Within r2SCAN+U+rVV10, α-CoI2 in P-3m1 is found to have a volume of 31 Å³/atom.